Calculated properties

compound & space group & case & theory & band gap calculated with PBEsol+U+V [eV] \\
\hline
Li2NiF5 & C2/m & element: Ni & PBEsol+U+V (U and V by linear response) & 2.47 \\
tetragonal Cu$_3$RbO$_4$ & P4/mmm & element: Cu & PBEsol+U+V (U and V by linear response) & 1.67 \\
tetragonal TiKF$_4$ & P4/mmm & element: Ti & PBEsol+U+V (U and V by linear response) & 3.15 \\
beta-manganese monosulfide & - & element: Mn & PBEsol+U+V (U and V by linear response) & 3.10 \\
Li2Mn3CuAs3 & Pmmn & element: Mn & PBEsol+U+V (U and V by linear response) & 0.76 \\
calcite-type manganous carbonate & - & - & PBEsol+U+V (U and V by linear response) & 4.31 \\
FrFe2F7 & P4/mmm & element: Fe & PBEsol+U+V (U and V by linear response) & 4.64 \\
monoclinic VFe$_2$O$_5$ & C2/c & element: Fe & PBEsol+U+V (U and V by linear response) & 2.75 \\